Calculated properties

When a surface Zr atom (bonded to 6 O, and to Cl of the adsorbate; 1.2 Å below the adsorbate-free surface's top heavy atom) beside the adsorbed product of the step O-H* + TaCl5 → O-TaCl4* + HCl on (-111)-oriented monoclinic ZrO<sub>2</sub> after surface hydroxylation (4.5 × 10¹⁴ OH/cm² in bridging sites) (coverage 0.75 per nm²) is calculated with r²SCAN ΔSCF on r²SCAN+rVV10 geometries (remark: its lab check passed, but had no case like this; the product may have lower forms; less sure for a transition metal in a compound), the Zr 3d5/2 binding energy shift relative to the substrate peak is 0.32 eV, the Zr 3d5/2 BE shift from the substrate line (initial-state part only) is 0.29 eV and the final-state component of the Zr 3d5/2 CLS (referenced to the substrate line) is 0.03 eV.